PW91 predicts that Ga2 N1 P1 (P3m1) (remark: doubtful: it includes the strain energy of another functional's geometry) has an energy of formation of -0.19 eV/atom.
PET-OMat-S (machine-learned potential) gives AlIn (R-3m) (remark: doubtful: it relaxed to a cell whose proportions differ from the given one's by over 8%) an energy of formation of 0.20 eV/atom.